According to HSE06 hybrid DFT, double perovskite Sr2AlTaO6 (space group Fm-3m) has a computed energy band gap of 5.23 eV.
According to diffusion Monte Carlo on cohesion (with LDA's fixed nodes), Bi2 O5 S1 (space group P1) has an E$_{coh}$ (DMC) of 3.93 eV per atom.